Simulation summary

Within DFT (r2SCAN), interstitial Fe (Feᵢ) diffusion in hexagonal germanium dioxide (path: the lowest for long-range travel along one line, charge +2) (remark: a rival form or path lies close; the supercell may bias an open shell's anisotropy; not checked against measurements) is found to have a diffusion barrier at -1.5% volume change under isotropic (hydrostatic) strain of 0.134 eV, a diffusion barrier at +1.5% volume change under isotropic (hydrostatic) strain of 0.090 eV, a migration barrier Em (ε_biaxial = -2%, (001) plane) of 0.181 eV, a migration barrier Em (ε_biaxial = +2%, (001) plane) of 0.021 eV, a lowest migration barrier over all orientations with uniaxial stress along [100] giving -1% strain of 0.120 eV and a lowest migration barrier over all orientations with uniaxial stress along [100] giving +1% strain of 0.100 eV.
Re migration by the vacancy mechanism in Ta [Im-3m] (path: the lowest for long-range travel, on Ta's site, paired with a vacancy of Ta) was studied in DFT (PBEsol) (remark: this method missed its lab check), where its diffusion barrier at -1.5% volume change under isotropic (hydrostatic) strain equals 1.976 eV, its diffusion barrier at +1.5% volume change under isotropic (hydrostatic) strain equals 1.936 eV, its minimum hopping barrier among orientations at ε_biaxial = -2% in the (110) plane equals 1.949 eV, its minimum hopping barrier among orientations at ε_biaxial = +2% in the (110) plane equals 1.872 eV, its lowest migration barrier over all orientations with uniaxial stress along [100] giving -1% strain equals 1.960 eV and its lowest migration barrier over all orientations with uniaxial stress along [100] giving +1% strain equals 1.951 eV.